DFT results

V_C near the interface of SiO2 on the 4H polytype of SiC, (1-100) face, in 4H-SiC, 3.8 Å from interface 2, site coordinated by 4 Si; TASK (remark: one site in one model; shallow levels aren't counted); stable charge state at the VBM of 4H-SiC 2 e; lowest-formation-energy charge state at the 4H-SiC conduction band minimum -2 e